First-principles data

With RPBE//rev-vdW-DF2, we obtain for the bond scission of adsorbed Zn(C₂H₅)Cl that gives Zn(C₂H₅)* and Cl* on molybdenum (110) (remark: no saddle, as the path falls straight to the products; a reactant or product has no intact minimum) a top of the proposed energy profile, with the gas-phase reactant as the zero of energy of -0.58 eV.
With rev-vdW-DF2, we obtain for Zn(C₂H₅)₂(ads) → Zn(C₂H₅)(ads) + C₂H₅(ads) on Co(0001) (remark: this method missed its lab check; it probably has a faster way to split; no saddle, as the path falls straight to the products; a reactant or product has no intact minimum) a top of the proposed energy profile, with the gas-phase reactant as the zero of energy of -1.26 eV.
Calculations on the reaction Al(CH3CH(CH3)O)(C2H5)2* → Al(CH3CH(CH3)O)(C2H5)* + C2H5* on Al-terminated Al3Ti(110) with optB88-vdW//rev-vdW-DF2 (remark: the same calculation in rev-vdW-DF2 missed its lab check; no saddle, as the path falls straight to the products; a reactant or product has no intact minimum) yield a top of the proposed energy profile, with the gas-phase reactant as the zero of energy of -2.01 eV.
Calculations on breakup of surface-bound Cl₂ into 2 adsorbed Cl on NbSi₂(101̄2) terminated by Si with RPBE//rev-vdW-DF2 (remark: no saddle, as the path falls straight to the products; a reactant or product has no intact minimum) yield a top of the proposed energy profile, with the gas-phase reactant as the zero of energy of -0.35 eV.
Calculations on IrH(PF₃)₄(ads) → IrH(PF₃)₃(ads) + PF₃(ads) on Ir(111) with RPBE//rev-vdW-DF2 (remark: no saddle, as the path falls straight to the products; further bonds break past the saddle) yield a top of the proposed energy profile, with the gas-phase reactant as the zero of energy of 1.49 eV.
With RPBE//rev-vdW-DF2, we obtain for the reaction O3* → O2* + O* on Ru(0001) precovered with 1.3 (EtCp) per nm² (1.59 nm² cell) (remark: no saddle, as the path falls straight to the products; a reactant or product has no intact minimum; further bonds break past the saddle) a top of the proposed energy profile, with the gas-phase reactant as the zero of energy of -2.35 eV.
With RPBE//rev-vdW-DF2, we obtain for the reaction SiHI3* → SiHI2* + I* on Si-terminated ZrSi2(021) (axes c < a < b) (remark: no saddle, as the path falls straight to the products; the top lies below the separated reactants or products) a top of the proposed energy profile, with the gas-phase reactant as the zero of energy of 0.46 eV.
With rev-vdW-DF2, we obtain for the reaction Al(CH3)2I* → Al(CH3)2* + I* on Al-terminated γ-TiAl(110) (remark: this method missed its lab check; no saddle, as the path falls straight to the products; a reactant or product has no intact minimum; further bonds break past the saddle) a top of the proposed energy profile, with the gas-phase reactant as the zero of energy of -1.35 eV.
With r²SCAN+rVV10//rev-vdW-DF2, we obtain for the reaction Al(CH3CH(CH2)CH3)3* → Al(CH3CH(CH2)CH3)2* + CH3CH(CH2)CH3* on Al/Ni-terminated NiAl(110) precovered with 21.9 Ni per nm² (1.64 nm² cell) (remark: the same calculation in rev-vdW-DF2 missed its lab check on clean surfaces' barriers; may include the slab's own magnetism; the program warned about an electronic state; no saddle, as the path falls straight to the products; a reactant or product has no intact minimum) a top of the proposed energy profile, with the gas-phase reactant as the zero of energy of -2.97 eV.
Calculations on bromine loss from adsorbed SiBr₂ (SiBr₂* → SiBr* + Br*) on the Si/Ti-terminated C54-TiSi₂(131) slab with bulk axes a < b < c with RPBE//rev-vdW-DF2 (remark: no saddle, as the path falls straight to the products; a reactant or product has no intact minimum) yield a top of the proposed energy profile, with the gas-phase reactant as the zero of energy of -2.70 eV.
With RPBE//rev-vdW-DF2, we obtain for the decomposition of adsorbed SiBrI₃ to adsorbed SiI₃ and adsorbed Br on silicon-terminated TiSi(210) (indexed with b < c < a) (remark: it probably has a faster way to split; no saddle was found on the path) a top of the proposed energy profile, with the gas-phase reactant as the zero of energy of -0.63 eV.
With optB88-vdW//rev-vdW-DF2, we obtain for the reaction TaCp(CO)4* → TaCp(CO)3* + CO* on Si-terminated TaSi2(10-12) (remark: the same calculation in rev-vdW-DF2 missed its lab check; no saddle, and the path may rise further) a top of the proposed energy profile, with the gas-phase reactant as the zero of energy of -0.92 eV.
With rev-vdW-DF2, we obtain for Si₂H₆(ads) → SiH₃SiH₂(ads) + H(ads) on CoSi₂(110) with mixed Co/Si termination (remark: this method missed its lab check; it probably has a faster way to split; no saddle was found on the path; a reactant or product has no intact minimum; further bonds break past the saddle) a top of the proposed energy profile, with the gas-phase reactant as the zero of energy of -0.27 eV.
Calculations on the reaction O2* → 2 O* on Mo/N-terminated β-Mo2N(001) with rev-vdW-DF2 (remark: this method missed its lab check; it probably has a faster way to split; no saddle, as the path falls straight to the products; a reactant or product has no intact minimum) yield a top of the proposed energy profile, with the gas-phase reactant as the zero of energy of -2.98 eV.
With RPBE//rev-vdW-DF2, we obtain for the bond scission of adsorbed SiH₃F that gives SiH₂F* and H* on rhodium (111) (remark: it probably has a faster way to split; no saddle was found on the path; a reactant or product has no intact minimum; further bonds break past the saddle) a top of the proposed energy profile, with the gas-phase reactant as the zero of energy of 0.06 eV.
With r²SCAN+rVV10//rev-vdW-DF2, we obtain for I2* dissociation into 2 I* on the Al/Ir-terminated IrAl(110) surface (remark: the same calculation in rev-vdW-DF2 missed its lab check; no saddle, as the path falls straight to the products; a reactant or product has no intact minimum) a top of the proposed energy profile, with the gas-phase reactant as the zero of energy of -1.21 eV.